adsorbed Al(CH3)3Cl on Ru(0001); rev-vdW-DF2 (remark: a bond is so stretched that an adsorbate may be little more than its pieces; some starts fell apart, so it may be short-lived); d_Al–Cl of the adsorbed species 2.30 Å